Calculated properties

Formula & Symmetry & Case & Functional & Magnetic moment [μB per atom] \\
\hline
Na2IrF6 (disodium hexafluoroiridate) & P-31m & -0.5% biaxial strain in the (0001) plane & r2SCAN meta-GGA & 0.11 \\